{"formula": "NbMo", "sg": "Imm2", "xc": "PBEsol", "density of states N(E) averaged over approximately E_F ± 0.2 eV [states/eV per atom]": 0.607}